{"compound": "BaPdMoO₆", "space_group": "P312", "method": "r2SCAN meta-GGA", "in-plane (ab) hole effective mass [m_0]": 1.3, "m*h,∥c [m_0]": 3.2}
{"compound": "RbLiBaF₄", "space_group": "Cmcm", "method": "r2SCAN meta-GGA", "m*h,∥c [m_0]": 2.3, "mh* (∥ a) [m_0]": 4.3}
{"compound": "NaCmSe2", "space_group": "R-3m", "method": "r²SCAN+rVV10", "in-plane (ab) hole effective mass [m_0]": 1.0, "m*h,∥c [m_0]": 1.2}
{"compound": "WS8Cl6", "space_group": "P-1", "method": "r²SCAN+rVV10", "hole effective mass mh* at 5° from [010] [m_0]": 4.0, "m* of holes at 6° from the normal to (100) [m_0]": 8.2, "m* of holes at 7° from the c-axis [m_0]": 16}